Calculated properties

With LDA, we obtain for AgZr2Al in P4/mmm, #123 a D(E) averaged from about 0.2 eV below to about 0.2 eV above E_F of 0.747 states/eV per atom, a mean Fermi speed of 3.850 10⁵ m/s, a polycrystalline shear modulus in the Voigt-Reuss-Hill approximation of 53.17 GPa, a Young's modulus (Voigt–Reuss–Hill average) of 139.2 GPa, an elastic tensor component C11 of 159.9 GPa and an elastic tensor component C12 of 93.81 GPa.
Calculations on PtAuAl2 in Fm-3m, #225 with HSE06 yield a D(E) averaged from about 0.2 eV below to about 0.2 eV above E_F of 0.180 states/eV per atom and a mean Fermi speed of 14.81 10⁵ m/s.
With EV93, we obtain for Cs2RbWF6 in Fm-3m, #225 a D(E) averaged from about 0.2 eV below to about 0.2 eV above E_F of 1.644 states/eV per atom.
With HSE06, we obtain for MgIr3 in Imm2, #44 a D(E) averaged from about 0.2 eV below to about 0.2 eV above E_F of 0.351 states/eV per atom, a mean Fermi speed of 7.183 10⁵ m/s, a polycrystalline shear modulus in the Voigt-Reuss-Hill approximation of 145.1 GPa, a Young's modulus (Voigt–Reuss–Hill average) of 371.5 GPa, a ν_VRH of 0.280 and a polycrystalline longitudinal sound velocity of 5.200 km/s.